## TiCu2Al on top of InP(110)
DFT-r2SCAN results
interfacial energy: 0.75 J m⁻²